Computed values

Calculations on Ag7Cu (P4/mmm, #123) with GGA-PBEsol yield a lowest optical phonon at the zone centre (negative if imaginary) of 45.12 cm⁻¹. Calculations on Bi_Te (next to 4 Cd) in Mg3Cd3Se4Te2 (P3m1, #156) (1 in 8) with r²SCAN yield a substitution energy of 1.9 eV. Calculations on P substituting for Te in Pt2Bi3Te (P-3) (1 in 6) with r²SCAN yield a lattice constant a of 8.109 Å, a lattice constant c of 5.649 Å, a mean distance from the doped site to its 3 nearest neighbours of 2.354 Å and a change in volume per atom of -0.889 %. With GGA-PBEsol, we obtain for Fe3CoNi (R3m) (remark: not the ground state; without LO-TO splitting) a highest zone-center phonon frequency of 319 cm-1. Calculations on Bi_Si (site 2 of 5) in Si4C (Imm2, #44) (1 in 40) with BEEF-vdW (remark: doubtful: it includes the strain energy of another functional's geometry) yield a substitution energy of 3.3 eV. With HSE, we obtain for the (001) face of Pb4CdS5 (I4/m, #87) (8.8 Å film) an electron affinity of 3.1 eV. With GGA-PBEsol, we obtain for ZrCuSi (Pnma, #62) a volume of 15 Å³/atom. Calculations on Hf2Zr2Zn2In5 (Pm, #6) with GGA-PBEsol yield a transverse speed of sound in a polycrystal of 2.509 km/s and an elastic Debye temperature of 305.4 K. Calculations on Na2Li2NpO5 (Cm, #8) with HLE17 yield a largest spin moment on one atom of 1.483 μB. With r²SCAN, we obtain for Br_S (site 2 of 4) in wurtz-kesterite Cu2ZnSiS4 (1 in 16) a net spin moment of the cell of 1 μB and a largest spin moment on one atom of 0.275 μB. With LDA, we obtain for Sc3SiSe (P21/m, #11) a density of states within about 0.2 eV of the Fermi level of 1.083 states/eV per atom. Calculations on Ru_Si (q = 0) in VRu3Si2 (P4/mmm, #123) (24-atom cell, from the pure elements) with PET-OMat-S (machine-learned potential) yield a formation energy of 2.6 eV. With WC, we obtain for Ag2In2Se3S (Pc) (remark: doubtful: it includes the strain energy of another functional's geometry) a formation energy of -0.4 eV/atom. With GGA-PBEsol, we obtain for a (110) film of Mg2Sc2MnS6 (about 10 Å thick (on the ordered crystal's own axes), with Se for the outermost S) a net magnetic moment of 0.5 μB/atom. With SCAN+rVV10, we obtain for a neutral P vacancy (next to 1 Al and 3 In) in In2AlP3 (C222) (24-atom cell) (remark: doubtful: the moment doesn't fit the electron count, so bands are partly filled on this k-mesh) a net spin moment of the cell of 0.778 μB and a largest spin moment on one atom of 0.092 μB. With r2SCAN+D3(BJ), we obtain for SnAs (R3m) a density of states within about 0.2 eV of the Fermi level of 0.040 states/eV per atom. Calculations on Y2Sc8AlGaN12 (Cm, #8) with PET-OMat-S+D3(BJ) (machine-learned potential) yield a shear modulus (Hill average) of 130.1 GPa, a Young's modulus (Hill average) of 320.4 GPa, a highest zone-centre vibration of the computed cell of 655.8 cm⁻¹, an energy of mixing from YSc4GaN6 and YSc4AlN6 in the P3m1 structure of -0.229 meV/atom, a Poisson's ratio (Hill average) of 0.232 and a longitudinal speed of sound in a polycrystal of 8.720 km/s. With r2SCAN+rVV10, we obtain for Mn6GeSi (Pm-3, #200) (remark: doubtful: the run may have ended in a false, metastable or unconverged electronic or spin state) a net magnetic moment of 1.3 μB/atom. Calculations on a freestanding sheet of In3Ga3STe5 (Cm, #8) (1 layer) with r2SCAN+D3(BJ) yield a cleavage energy of 0.3 J/m2. Calculations on Ir_Ni (q = 0) in CaIrNi (C2/m, #12) (36-atom cell, from the pure elements) with GGA-PBEsol yield a formation energy of -0.3 eV. With HSE12, we obtain for the (311) surface of PtIn2 (Fm-3m) (5.8 Å film) a work function of 4.3 eV. Calculations on the (100) face of Na2TlPO4 (I-42m, #121) (8.4 Å film) with HISS+SOC yield an electron affinity of 3.4 eV. With HSE06+D3(BJ), we obtain for Bi_Se (next to 2 Ta and 1 W) in TaWS3Se (P1, #1) (1 in 4) a density of states within about 0.4 eV of the Fermi level of 0.269 states/eV per atom. With r²SCAN, we obtain for Va_In (q = 0) in Zr2PtPdCu2In2 (P-4m2, #115) (32-atom cell) a density of states within about 0.4 eV of the Fermi level of 0.500 states/eV per atom.